Calculated properties

At the DFT-PBEsol level, the (11-20) facet of AlBNSb (space group R3m) (8.5 Å film) shows a near-Fermi-level density of states (DOS, window half-width ≈ 0.2 eV) of 0.130 states/eV per atom. At the LDA (VWN) level, a sheet of 1T-PtSe2 (space group P-3m1) (3 layers) (remark: doubtful) shows a near-Fermi-level density of states (DOS, window half-width ≈ 0.2 eV) of 0.189 states/eV per atom. At the DFT-PBE level, the (010) facet of CGeSi4 (space group Imm2) (7.3 Å film) shows a near-Fermi-level density of states (DOS, window half-width ≈ 0.2 eV) of 0.194 states/eV per atom. At the DFT (r2SCAN) level, the (010) surface of orthorhombic NiGe (space group Pnma) (5.2 Å film) shows a near-Fermi-level density of states (DOS, window half-width ≈ 0.2 eV) of 0.482 states/eV per atom. According to DFT-PBE, the (101) facet of nickel boride Ni2B (space group I4/mcm) (4.8 Å film) has a near-Fermi-level density of states (DOS, window half-width ≈ 0.2 eV) of 0.518 states/eV per atom. At the DFT-PBEsol level, the (001) facet of barium nickel sulfide BaNiS2 (space group P4/nmm) (8.8 Å film) shows a near-Fermi-level density of states (DOS, window half-width ≈ 0.2 eV) of 0.463 states/eV per atom. According to DFT (LDA), a thin film exposing the (110) face of In2SeTe (about 9 Å thick ({100} on the underlying cubic axes), with La for the outermost In) has a near-Fermi-level density of states (DOS, window half-width ≈ 0.2 eV) of 0.332 states/eV per atom. At the DFT-PBE level, a thin film exposing the (010) face of hafnium titanium silicide HfTiSi2 (about 10 Å thick (on the ordered crystal's own axes), with Zr for the outermost Hf) shows a near-Fermi-level density of states (DOS, window half-width ≈ 0.2 eV) of 0.640 states/eV per atom, a spin polarisation near the Fermi level of -5.75 % and a maximum atom-resolved spin moment of 0.150 Bohr magnetons. At the DFT (LDA) level, a nanosheet of HfSTe (space group P3m1) (4 layers) shows a near-Fermi-level density of states (DOS, window half-width ≈ 0.2 eV) of 0.238 states/eV per atom. According to DFT-PBEsol, the W-Mo compound W3Mo2 (space group C2/m) has a near-Fermi-level density of states (DOS, window half-width ≈ 0.2 eV) of 0.523 states/eV per atom. At the r2SCAN+D3(BJ)-ATM level, a nanosheet of molybdenum rhenium sulfide MoReS4 (space group Pm) (1 layer) shows a near-Fermi-level density of states (DOS, window half-width ≈ 0.2 eV) of 0.527 states/eV per atom. At the DFT (r2SCAN) level, the hafnium zirconium nitride HfZr2N3 (space group I4/mmm) shows a near-Fermi-level density of states (DOS, window half-width ≈ 0.2 eV) of 0.303 states/eV per atom. According to DFT-PBE, the (0001) facet of hcp Cd (space group P63/mmc) (13.2 Å film) (remark: doubtful: the k-mesh, or the interpolation on it, may be too coarse) has a near-Fermi-level density of states (DOS, window half-width ≈ 0.2 eV) of 0.296 states/eV per atom. According to DFT-PBE, the Ba-Sr compound BaSr (space group Cmmm) has a near-Fermi-level density of states (DOS, window half-width ≈ 0.2 eV) of 1.109 states/eV per atom and an average Fermi velocity of 3.306 10⁵ m/s. According to DFT-PBE, CsCl-type MnV has a near-Fermi-level density of states (DOS, window half-width ≈ 0.2 eV) of 0.374 states/eV per atom and an average Fermi velocity of 4.799 10⁵ m/s. According to DFT-PBE, the (101) surface of tetragonal YBa2Cu3O6 (space group P4/mmm) (3.7 Å film) has a near-Fermi-level density of states (DOS, window half-width ≈ 0.2 eV) of 1.031 states/eV per atom. According to DFT (LDA), the titanium iridium silicide TiIrSi2 (space group P21/m) has a near-Fermi-level density of states (DOS, window half-width ≈ 0.2 eV) of 0.547 states/eV per atom. According to DFT-PBEsol, the cobalt zirconium silicide Co2ZrSi2 (space group I4/mmm) has a near-Fermi-level density of states (DOS, window half-width ≈ 0.2 eV) of 0.516 states/eV per atom. At the r2SCAN+rVV10 level, a nanosheet of tantalum tungsten sulfide TaWS4 (space group Cm) (3 layers) shows a near-Fermi-level density of states (DOS, window half-width ≈ 0.2 eV) of 0.351 states/eV per atom. According to DFT-PBE, a (10-10) film of TaNbC2 (about 8 Å thick, with P for the outermost C) has a near-Fermi-level density of states (DOS, window half-width ≈ 0.2 eV) of 0.617 states/eV per atom. According to DFT-PBE, the (010) facet of iron nickel boride FeNiB2 (space group Pmn21) (15.2 Å film) (remark: doubtful) has a near-Fermi-level density of states (DOS, window half-width ≈ 0.2 eV) of 0.521 states/eV per atom. At the rev-vdW-DF2 level, the (010) facet of Nb-W-Mo compound NbW2Mo (space group Imm2) (9.1 Å film) shows a near-Fermi-level density of states (DOS, window half-width ≈ 0.2 eV) of 0.714 states/eV per atom. At the DFT-PBEsol level, the (11-20) facet of Li-Y-Ga compound LiYGa4 (space group P-6m2) (8.7 Å film) shows a near-Fermi-level density of states (DOS, window half-width ≈ 0.2 eV) of 0.582 states/eV per atom. According to DFT-PBEsol, a nanosheet of Hf2I3P3 (space group Pm) (1 layer) has a near-Fermi-level density of states (DOS, window half-width ≈ 0.2 eV) of 0.223 states/eV per atom.